DFT results

Q: What does r2SCAN+U give for ZnFe$_{4}$F$_{12}$ (#12)?
A: The net spin moment is 0.0 μB per atom.

Task: estimate the r2SCAN+U+rVV10 result for CsLiMnI$_{4}$ (#11).
Answer: net spin moment 0.0 μB per atom

Q: What does DFT-r2SCAN give for ZrNbV$_{2}$Ge$_{2}$ (#99)?
A: The net spin moment is 0.0 μB per atom.

Q: What does DFT-r2SCAN give for VRhP (#189)?
A: The net spin moment is 0.0 μB per atom.

Task: estimate the DFT-r2SCAN result for ScHfFe$_{4}$ (#216).
Answer: net spin moment 1.2 μB per atom

Task: estimate the DFT-r2SCAN result for CeTh5N6 (C2/m).
Answer: net spin moment 0.0 μB per atom

Q: What does r2SCAN+U give for Ca$_{2}$CrHfO$_{6}$ (#14)?
A: The net spin moment is 0.2 μB per atom.

Task: estimate the DFT-r2SCAN result for NaSrFe$_{4}$As$_{4}$ (#65).
Answer: net spin moment 0.0 μB per atom

Q: What does r2SCAN+U give for LiFeV(PO$_{4}$)$_{2}$(OH)$_{2}$ (#1)?
A: The net spin moment is 0.0 μB per atom.

Task: estimate the r2SCAN+rVV10 result for Cl15RuZr6 (No. 229).
Answer: net spin moment 0.0 μB per atom

Q: What does r2SCAN+U give for ZnMnF$_{6}$ (#163)?
A: The net spin moment is 0.4 μB per atom.
Experiment gives ZnMnF6 (phase not stated) a saturation moment per atom of 0.359 μB (4.2 K).

Task: estimate the DFT-r2SCAN result for Ti$_{6}$Pd$_{5}$Sn (#71).
Answer: net spin moment 0.0 μB per atom

Q: What does r2SCAN+rVV10 give for LiSc$_{3}$I$_{8}$ (#166)?
A: The net spin moment is 0.2 μB per atom.

Task: estimate the r2SCAN+U result for RbPu$_{2}$F$_{8}$ (#12).
Answer: net spin moment 0.8 μB per atom

Q: What does DFT-r2SCAN give for FeRh5Al6 (Immm)?
A: The net spin moment is 0.0 μB per atom.

Task: estimate the DFT-r2SCAN result for EuMgPb2 (P4/mmm).
Answer: net spin moment 0.0 μB per atom

Q: What does r2SCAN+U+rVV10 give for RbTlNiBr$_{6}$ (#149)?
A: The net spin moment is 0.2 μB per atom.

Q: What does r2SCAN+U give for BaFe$_{3}$(PO$_{4}$)$_{3}$ (#74)?
A: The net spin moment is 0.2 μB per atom.

Q: What does DFT-r2SCAN give for Mn$_{2}$PdAu$_{9}$ (#123)?
A: The net spin moment is 0.0 μB per atom.

Q: What does r2SCAN+rVV10 give for β-ReCl$_{4}$?
A: The net spin moment is 0.0 μB per atom.

Q: What does DFT-r2SCAN give for ScMnSi (#129)?
A: The net spin moment is 0.0 μB per atom.

Task: estimate the DFT-r2SCAN result for V$_{2}$Fe$_{3}$Ni$_{3}$ (#47).
Answer: net spin moment 0.5 μB per atom

Q: What does r2SCAN+U give for Na$_{2}$Pu$_{2}$O$_{7}$ (#12)?
A: The net spin moment is 0.0 μB per atom.

Task: estimate the DFT-r2SCAN result for PbCrTeO$_{6}$ (#5).
Answer: net spin moment 0.0 μB per atom